Calculated properties

When an S atom (in a molecule with no bond to the surface; bonded to 3 O and C) of intact adsorbed MeSO3H on non-crystalline SiO₂ carrying 4.1 OH per nm² of surface (adsorbate coverage of 0.69 per nm²) is calculated with HSE06 ΔSCF on r2SCAN+rVV10 geometries (remark: not checked against measurements; one small patch, and a learned potential made the glass; the surface is metastable, as it has a lower form), the core-level S 2p3/2 binding-energy shift (relative to S bonded to 3 O and C in gaseous MeSO3H) is -0.57 eV.
We ran PBEsol ΔSCF on r2SCAN+rVV10 geometries on an S atom (bonded to H and C, and to Ru of the surface; donating an H bond to O) of intact adsorbed PhSH on Ru(0001) surface with a 1/4 ML p(2×2) oxygen adlayer in hcp hollow sites (adsorbate coverage of 0.99 per nm²) (remark: not checked against measurements; at best metastable, as a reacted form is lower) and found that its core-level S 2p3/2 binding-energy shift (relative to S bonded to H and C in gaseous PhSH, after adding the adsorbate-free surface's work function) is -0.62 eV.
We ran r2SCAN ΔSCF on r2SCAN+rVV10 geometries on an S atom (in OS; bonded to O, and to 2 Ru of the surface) of reacted SOCl2 (split into OS (on Al and Ru) and 2 × Cl (on Al and Ru)) on clean RuAl(110) slab (adsorbate coverage of 1.00 per nm²) (remark: not checked against measurements; other products may be lower) and found that its core-level S 2p3/2 binding-energy shift (relative to S bonded to O and 2 Cl in gaseous SOCl2, after adding the adsorbate-free surface's work function) is -6.61 eV, its initial-state part of the S 2p3/2 shift (relative to S bonded to O and 2 Cl in gaseous SOCl2, after adding the adsorbate-free surface's work function) is -2.79 eV and its final-state (screening) part of the S 2p3/2 shift (relative to S bonded to O and 2 Cl in gaseous SOCl2, after adding the adsorbate-free surface's work function) is -3.82 eV.
We ran RPBE ΔSCF on r2SCAN+rVV10 geometries on an S atom (bonded to H and C, and to 2 Rh of the surface) of intact adsorbed BuSH on pristine Rh(111) (adsorbate coverage of 1.01 per nm²) (remark: not checked against measurements; at best metastable, as a reacted form is lower) and found that its core-level S 2p3/2 binding-energy shift (relative to S bonded to H and C in gaseous BuSH, after adding the adsorbate-free surface's work function) is -0.09 eV.
When an S atom (bonded to 3 Ir of the surface) of adsorbed atomic S on Ir(111)-(2×2)-O (θ = 1/4, fcc sites) (adsorbate coverage of 0.98 per nm²) is calculated with r2SCAN ΔSCF on r2SCAN+rVV10 geometries (remark: not checked against measurements), the core-level S 2p3/2 binding-energy shift (relative to S bonded to 2 H in gaseous H2S, after adding the adsorbate-free surface's work function) is -2.54 eV, the initial-state part of the S 2p3/2 shift (relative to S bonded to 2 H in gaseous H2S, after adding the adsorbate-free surface's work function) is 2.23 eV and the final-state (screening) part of the S 2p3/2 shift (relative to S bonded to 2 H in gaseous H2S, after adding the adsorbate-free surface's work function) is -4.77 eV.
We ran RPBE ΔSCF on r2SCAN+rVV10 geometries on an S atom (bonded to H and C, and to Co of the surface) of intact adsorbed EtSH on uncovered (111) face of CoSi₂ with a terminal silicon–cobalt–silicon trilayer (adsorbate coverage of 0.91 per nm²) (remark: not checked against measurements) and found that its core-level S 2p3/2 binding-energy shift (relative to S bonded to H and C in gaseous EtSH, after adding the adsorbate-free surface's work function) is -0.53 eV.
When an S atom (in CH4O2S, which has no bond to the surface; bonded to 2 O and C) of reacted MeSO3H (split into CH4O2S (with no bond to the surface) and O (on Si)) on Si(100)-(2×1), with one OH and one H on each dimer, and every OH on the same side of the row (coverage 0.85 per nm²) is calculated with PBEsol ΔSCF on r2SCAN+rVV10 geometries (remark: not checked against measurements; other products may be lower), the core-level S 2p3/2 binding-energy shift (relative to S bonded to 3 O and C in gaseous MeSO3H) is -3.99 eV.